Computed values

Si: silicon with 1 Ga added and 3 Si removed, structure f39f40
functional: PBEsol
energy change from the start: -0.47 eV